Computed values

Calculations on Al3MgLiP4 (space group Pmn21) with HSE06 with spin-orbit coupling yield an Eg,dir − Eg (HSE06+SOC) of 0.07 eV and a HSE06 band gap reduction due to spin-orbit coupling of 0.01 eV.

With r2SCAN+rVV10, we obtain for ZrAgRbTeSe2 (1 3 2) (space group Cmcm) an E_surf of 0.48 J m⁻².

With r2SCAN+rVV10, we obtain for V2AlSe4 (space group P21/m) a V/N of 21.2 Å³ per atom.

Calculations on Ni3Mo6GeN2 (space group C2) with DFT (r2SCAN) yield a mass per unit volume of 9.54 g/cm3, an energy relative to competing phases of 48 meV per atom, an E_coh of 5.34 eV atom⁻¹ and an electronic DOS g(EF) of 0.52 per eV per atom.

Calculations on W3In2O12 (space group Ia-3d) with DFT (r2SCAN) yield a net spin moment of 0.00 Bohr magnetons per atom.

With DFT (r2SCAN), we obtain for ZnNdSbO (space group P4/nmm) a V/N of 20.8 Å³ per atom.

With DFT (r2SCAN), we obtain for RuOs3Al4Si2 (space group Amm2) a formation energy of -0.64 eV atom⁻¹.

Calculations on Ga3Re2 (0 0 1) (space group I4/mmm) with r2SCAN+rVV10 yield an E_surf of 1.33 J m⁻².